{"compound": "CoPd (10-10) surface", "space_group": "P6_3/mmc", "system": "9.2 Å thin film", "method": "PBEsol", "surface energy [J/m²]": 1.8}